Calculated properties

crystal	space group	case	functional	remark	Marcus capture barrier (hole capture at charge -2) [eV]
alpha-quartz SiO2	P3221	Zr on Si's site next to interstitial O, net spin 1 μB at charge -1 and 0 μB at charge -2, in a metastable form at charge -2	DD-r2SCAN	the carrier changes its orbital on the way; one vibration describes it poorly; such barriers missed their lab check, and real ones can be far lower	1.30